{"compound": "wurtzite gallium(III) nitride", "space_group": "P6_3mc", "system": "substitutional As impurity at the N site paired with a substitutional Fe impurity at the Ga site, in its lowest form at each charge", "method": "DFT (r2SCAN)", "remark": "not checked against measurements", "lowest principal value of the force dipole tensor at defect charge q = +1, Fermi level at the top of the valence band (positive when it dilates the crystal) [eV]": 10.7, "middle eigenvalue of the elastic dipole tensor, charge state +1, E_F at the valence band maximum (positive for lattice expansion) [eV]": 23.5, "elastic dipole tensor, max. principal value (q = +1, E_F at VBM, > 0 for expansion) [eV]": 23.5}